Formula & Symmetry & Method & E$_C$ − E$_F$ at the n-type doping limit [eV] & Fermi-level limit for hole doping, measured upward from the top of the valence band [eV] \\
\hline
AlCu$_2$InSSe$_3$ & P1 & the study of doping limits (r2SCAN+rVV10, against HSE06's band edges) & 0.48 & -0.15 \\